DFT results

crystal	symmetry	method	bulk modulus [GPa]
NbAuAl	I4mm	PET-OMAD-S (machine-learned potential)	157